Task: estimate the harmonic transition-state theory on r2SCAN+rVV10//rev-vdW-DF2 result for the reaction Mo(PhEt)2* → Mo(PhEt)* + PhEt* on Mo(110) precovered with 0.6 PhEt per nm² (1.75 nm² cell, PhEt: ethylbenzene) (remark: the same calculation in rev-vdW-DF2 missed its lab check on clean surfaces' barriers; the path may rise further; only an estimate, as no saddle converged; may be too fast, as any rise to the separated fragments isn't counted).
Answer: log10(kf/s⁻¹) at 200 °C 3.2, log10(kf/s⁻¹) at 300 °C 4.9 and log10(kf/s⁻¹) at 400 °C 6.0

Task: estimate the DD-PBE0 on HSE06 geometries result for a Mn(Si) center in zinc-blende SiGe (an ordered alloy, charge 0, spin 3/2, about C3v symmetry, nucleus: Ge with 4 Si at 2.40 to 2.41 Å, 6.05 Å from the atom with the most spin, mean of 6 alike) (remark: may be spin-contaminated; sensitive to the k-mesh; the isotropic part lacks core polarization).
Answer: a_iso(⁷³Ge) 0.35 MHz and uniaxial part (A∥ − A_iso)/2 of the Ge-73 hyperfine tensor 0.40 MHz

Q: What does HSE06-D3(BJ)//r2SCAN+rVV10 give for the reaction SiH2(g) → SiH2* (addition to dangling bonds; one Si atom bonds to the bare site) at a bare Si atom on 3C-SiC(001)-2x1, H-covered except at the site (a neighbouring Si bears H, 1.52 nm² cell) (remark: not checked against measurements; a structure isn't fully relaxed)?
A: The reaction energy from separated reactants to product is -2.89 eV.

Q: What does RPBE//rev-vdW-DF2 give for the reaction 5 MoCl4(g) + 29/3 SiH3N(CH3)2(g) → Mo5Si3(s) + 20/3 SiHCl3(g) + 29/3 CH3NCH2(g) + 16 H2(g) (remark: this method missed its lab check, putting depositions too far uphill)?
A: The electronic contribution to the reaction energy is -2.41 eV, the reaction free energy at 200 °C with each gas at 1 bar is -14.03 eV, the reaction free energy at 300 °C with each gas at 1 bar is -16.02 eV and the reaction free energy at 400 °C with each gas at 1 bar is -18.04 eV.

Q: What does DD-PBE0 on HSE06 geometries give for a La(Zr) center in ZrSiO4 (I4_1/amd) (charge 0, spin 1/2, about C1 symmetry) (remark: the defect's images may have set the spin's place)?
A: The integrated spin density summed over all La sites is 0.00 electrons, the integrated spin density summed over all O sites is 1.03 electrons, the integrated spin density summed over all Si sites is -0.01 electrons and the integrated spin density summed over all Zr sites is -0.02 electrons.

Task: estimate the DFT (r2SCAN) result for Al substituted for Si at the coincidence heterointerface between (110)-oriented tetragonal MoSi2 and (0001)-oriented β-Si3N4 (one solute atom per 0.53 nm², matched at 3:1 surface cells, rotated by 29.9°, Si3N4 strained by 3.1% and 2.8%) (remark: this method missed its lab check; an idealized interface, with no sites tried inside the Si3N4; the fracture surfaces are metastable; holds only for this coverage, as the guest rebuilds the face; includes a transfer of charge that parted faces wouldn't have).
Answer: solute-induced change in the work of separation per solute atom in the Rice-Wang model, solute on the Si3N4 side after fracture (negative = embrittling) -0.80 eV and change in work of separation per unit area, solute on the Si3N4 fracture surface -0.24 J/m^2

Task: estimate the PBEsol on r2SCAN+rVV10 geometries result for a ferroelectric Pca2_1 Hf0.5Zr0.5O2(001) film sandwiched between O-terminated IrO2(100) electrodes under short-circuit conditions (8 cation planes thick, ordered alloy, rutile IrO2 strained to fit the film, abrupt single-domain model, polarization counted from cubic fluorite, with 1/2 O added and 1/2 H added for each outermost cation at its top interface, polarized toward the top interface) (remark: not checked against measurements; sensitive to spin; the reference film became distorted at an interface).
Answer: shift in the top-electrode electron injection barrier, referenced to the stoichiometric interface 1.81 eV

Q: What does rev-vdW-DF2 give for the band of the rock of NH2 bonded to Si (the 3rd highest in wavenumber of 3 such; one mode per cell) at the reacting site after the step N-H* + Hf(NEtMe)4 → N-Hf(NEtMe)3* + HNEtMe on β-Si3N4(0001) functionalized with NH2 at 6.0/nm² and NH at 6.0/nm² (1.5 nm² cell) (remark: such values missed their lab check in r2SCAN+rVV10; the product may have lower forms)?
A: The band position (harmonic approximation) is 815 cm^-1.

Task: estimate the LAK ΔSCF on r2SCAN geometries result for a Zn atom (with a share of the trapped electrons; neighbours O at 1.98, 2.08 and 2.16 Å; H at 2.02 Å; nearest metal Ga at 2.60 Å; 1.64 Å from the defect) at an O vacancy with one H 2.0 Å away (charge -1; as H on metal; the missing O was bonded to 2 Ga and 2 Zn; the metals nearest to the vacant site are Ga at 1.5 Å, Zn at 1.6 Å, Ga at 2.0 Å, Zn at 2.7 Å and Zn at 2.8 Å) in a-Ga-Zn-O (cation ratio Ga:Zn = 2:1) (remark: not checked against measurements; a learned potential made the glass; metals trap two of the electrons; without the cell's charged background, about 0.2 eV higher per unit of positive charge).
Answer: Zn 2p XPS binding energy shift vs. the mean over Zn atoms in the defect-free film -0.22 eV

Q: What does DFT (r2SCAN) give for SiGe (F-43m) with Se on 6.25% of the Ge sites (1.5×10²¹ cm⁻³) (ordered alloy, periodic array of neutral dopants, at the undoped r2SCAN lattice, no spin-orbit coupling) (remark: not checked against measurements; a negative gap means that bands overlap; its carriers are neither clearly free nor bound)?
A: The calculated gap between occupied and unoccupied bands of the doped supercell at the sampled k-points is -0.010 eV.

Task: estimate the DFT (r2SCAN) result for an O atom (bonded to 1 In and 2 Ga at 1.82 to 2.13 Å) in amorphous In-Ga oxide (In:Ga = 1:5) (defect-free, quenched sample 3) (remark: such values missed their lab check; a learned potential made the glass).
Answer: C_Q(¹⁷O) 5.39 MHz and η (EFG) 0.22

Q: What does PBEsol on r2SCAN geometries give for a single interstitial Be atom in a-Ta4N5 (relaxed from the largest voids, mean over sites) (remark: not checked against measurements; a learned potential made the glass; an estimate, as the glass settled further at some sites)?
A: The E_sol vs. bulk Be is -0.60 eV.

Task: estimate the hybrid DFT (HSE06) result for a Sn(Y) center in C-type Y2O3 (on the Y site with 6 O neighbours at a mean 2.28 Å, net spin 0 μB at charge +1 and 1 μB at charge 0) (remark: one charge is never the lowest (negative U)).
Answer: charge-state transition level (0/1+) referenced to the VBM 4.47 eV and charge-state transition level (0/1+) under the CBM 1.19 eV

Q: What does r2SCAN+rVV10 + harmonic transition-state theory on rescaled r2SCAN geometries and vibrations give for Br migration by the interstitial mechanism in AuAl2 (Fm-3m) (under 1 bar of Br2, as if the solution stayed dilute and no compound formed) (remark: not checked against measurements; the lowest interstitial has a host atom off its site, which may take a high barrier to reach; in the undisturbed crystal it would dissolve less, bind to vacancies much more strongly and perhaps move faster; the barrier differs much at the rougher settings that chose the path; reaching this path from the most stable site may cost more)?
A: The log₁₀ of the permeability Φ (atoms m⁻¹ s⁻¹) at 100 °C is -30.9, the log₁₀ of the permeability Φ (atoms m⁻¹ s⁻¹) at 400 °C is -9.2 and the log₁₀ of the permeability Φ (atoms m⁻¹ s⁻¹) at 800 °C is 0.9.

Q: What does DFT (r2SCAN) give for an O atom (bonded to 3 In and 1 Ga at 1.86 to 2.50 Å) in a-In-Ga-O (cation ratio In:Ga = 3:1) (defect-free, quenched sample 7) (remark: such values missed their lab check; a learned potential made the glass; the sign means little, as η is near 1)?
A: The C_Q(¹⁷O) is -3.12 MHz and the η (EFG) is 0.91.

Q: What does ωB97M-V//ωB97X-D3(BJ) give for the gas-phase ion-pair formation e⁻ + WOCl4(py) → WCl4(py)⁺ + O⁻ + e⁻ (py: pyridine) (remark: not checked against measurements)?
A: The thermodynamic threshold energy at 0 K is 11.51 eV.

Task: estimate the HSE06 on r2SCAN geometries result for a Ga atom (bonded to 4 O; 3.75 Å from the defect) at an O vacancy holding one H (charge -1; as H on metal; the missing O was bonded to 2 Ga and 1 Zn; nearest metals Ga at 1.8 Å, Ga at 1.8 Å, Zn at 2.4 Å, Zn at 3.0 Å and Zn at 3.3 Å) in a-Ga-Zn-O (cation ratio Ga:Zn = 1:1) (remark: such values missed their lab check; a learned potential made the glass; metals trap two of the electrons; the sign means little, as η is near 1).
Answer: ⁷¹Ga NMR quadrupolar coupling parameter C_Q -15.2 MHz

Q: What does ωB97X-D3(BJ) give for the transition state of the gas-phase abstraction Ir(cod)Cp + OH → Ir(cyclo[CH2CH2CHCHCH2CHCHCH])Cp + H2O (doublet path; cod: 1,5-cyclooctadiene)?
A: The modulus of the imaginary frequency ω‡ is 649 cm^-1, the total Hirshfeld charge of the reactant 1 fragment is 0.13 e and the sum of atomic spin populations over the first reactant is 0.31.

Q: What does r2SCAN+rVV10 give for the reaction OH* + EtOH → OEt* + H2O (surface group's replacement) on hydroxylated m-HfO2(-111) surface with 2.3 nm⁻² terminal and 2.3 nm⁻² bridging OH (1.31 nm² cell) (remark: the saddle covers only part of the step)?
A: The ZPE correction to the activation energy relative to the adsorbed state is -0.01 eV and the ΔZPE‡ relative to the separated reactants is 0.05 eV.

Q: What does HSE06 on r2SCAN geometries give for a Ga atom (bonded to 4 O at 1.81 to 1.87 Å) in a-In-Ga-O (cation ratio In:Ga = 1:1) (defect-free, quenched sample 8) (remark: such values missed their lab check; a learned potential made the glass)?
A: The ⁷¹Ga NMR quadrupolar coupling parameter C_Q is 24.8 MHz.

Task: estimate the r2SCAN on HSE06 geometries result for a Cl(O)-V(O) pair in monoclinic ZrO2 (P2_1/c) (charge +2, spin 1/2, on the O site with 3 Zr at a mean 2.09 Å and the O site with 3 Zr at a mean 2.09 Å, about C1 symmetry, nucleus: Zr with 5 O at 2.02 to 2.14 Å and 1 Cl at 2.43 Å, 3.61 Å from the atom with the most spin).
Answer: integrated spin magnetization in the atom's Voronoi volume 0.142 electrons

Task: estimate the rev-vdW-DF2 result for Al(Me-amd)I adsorbed on Al/Cu-terminated θ-CuAl2(101) (Me-amd: N,N'-dimethylacetamidinate).
Answer: carbon–carbon bond length in the adsorbate 1.49 Å and Al–I bond length in the adsorbate 2.53 Å

Task: estimate the B3LYP-D4/C-PCM result for the aqueous cleavage of the Si-O bond of Si(NH2)(OH)2-OSiH3 (a cluster model of silicon oxynitride) by HO2⁻ (keeping its O-O bond) (3 further explicit waters, etchant at 1 mol/L, associative path) (remark: this method missed its lab check).
Answer: ΔG(lower → upper point) at T = 25 °C using the barrier-determining pair from ωB97M-V 58.7 kJ mol⁻¹

Q: What does harmonic transition-state theory on RPBE//rev-vdW-DF2 give for the reaction SiF3CH3* → SiF2CH3* + F* on Pt(111) (remark: the reactant is unbound in this method, so this means little)?
A: The log10(kf/s⁻¹) at 200 °C is -5.3, the log10(kf/s⁻¹) at 300 °C is -2.3 and the log10(kf/s⁻¹) at 400 °C is -0.2.

Task: estimate the rev-vdW-DF2 result for Ru(cyclo[CH2CHCHCHCHCH])(CO)3 adsorbed on Ru(10-15) precovered with 5.9 CO per nm² (1.69 nm² cell) (remark: this method missed its lab check on clean surfaces; an adsorbate's ring lies on the surface, and has nearly left its metal; an adsorbed state may be short-lived).
Answer: reaction energy to form it from solid ruthenium and gaseous CH4, H2O and H2 7.85 eV and change in E_ads with respect to the pristine surface (positive = less strongly bound) 0.44 eV

Q: What does PBE0-D3(BJ)/SMD//B3LYP-D4 give for aqueous F⁻-induced Si–Si bond cleavage in SiH3–SiH3, a cluster model for silicon (4 further explicit waters, etchant at 1 mol/L, associative path) (remark: this method missed its lab check; rough, as its top isn't a saddle)?
A: The activation free energy at 25 °C (largest rise from the reactants or any earlier minimum) is 92.0 kJ mol⁻¹ and the log10 of the pseudo-first-order Eyring rate constant per bond in s⁻¹ at 25 °C and 1 mol/L etchant is -3.3.

Q: What does hybrid DFT (HSE06) give for a Ge dangling bond (backed by three O) with added O near the interface of GeO2 on Ge(001) (3.6 Å into the amorphous GeO2 from interface 2) (remark: one site in one model; the site was built around H, so may be tight; a lower structure may be missing; the passivant also bonds to other atoms; not checked against measurements)?
A: The Eb(O) at constant q = +1 (vs. free O atom, Eb > 0 means bound) is 5.39 eV and the energy required to remove O as a free atom with EF at the top of the Ge valence band is 5.39 eV.

Q: What does HSE06 ΔSCF on r2SCAN geometries give for N on P's site next to a vacancy of P in zinc-blende InP (F-43m) (charge -1, atom: P with 4 In at 2.54 to 2.63 Å, 4.1 Å from the defect) (remark: such values missed their lab check, which had only other elements; one k-point can split like atoms by about 0.3 eV)?
A: The P 2p BE shift vs. pristine crystal is -0.46 eV.

Task: estimate the rev-vdW-DF2 result for ScCp3 adsorbed on Al/Sc-terminated Al3Sc(111) precovered with 2.5 (Cp) per nm² (2.03 nm² cell) (remark: the surface itself rearranges; an adsorbed state may be short-lived).
Answer: d(C_ads–Sc_surf), shortest 2.49 Å, longest Sc–C bond in the adsorbed species 2.59 Å and longest carbon-carbon bond length in the adsorbate 1.45 Å

Task: estimate the r2SCAN + harmonic transition-state theory result for interstitial boron diffusion in IrO2 (P4_2/mnm) (in the slowest direction, within the (001) plane) (remark: not checked against measurements; most of the impurity would be trapped at vacancies, so a measured diffusivity would be lower).
Answer: log10 diffusivity (m²/s, T = 100 °C) -46.5, log10 diffusivity (m²/s, T = 400 °C) -28.4, log10 diffusivity (m²/s, T = 800 °C) -20.0, activation energy for diffusion from the Arrhenius slope at 400 °C 3.01 eV and log10 D0 (D0 in m²/s, T = 400 °C) -5.9

Task: estimate the DD-RSH-CAM result for an Ir(Y) center in Al5Y3O12 garnet (remark: spin-orbit coupling matters here, and is left out; less sure for a partly filled d or f shell; the host's gap may be too wide).
Answer: charge-state transition level (2-/1-) referenced to the VBM 5.35 eV and charge-state transition level (2-/1-) under the CBM 2.72 eV

Task: estimate the hybrid DFT (HSE06) result for a Fe(Ga)-Zr(Ga) pair in β-Ga2O3 (charge +1, spin 5/2, on the Ga site with 6 O at a mean 2.00 Å and the Ga site with 6 O at a mean 2.00 Å, about C1 symmetry, nucleus: Zr with 6 O at 2.01 to 2.17 Å, part of the defect, 3.13 Å from the atom with the most spin) (remark: hardly checked against measurements for such a metal; the isotropic part lacks core polarization).
Answer: axial hyperfine parameter b of ⁹¹Zr (defined by A∥ = a + 2b) -0.22 MHz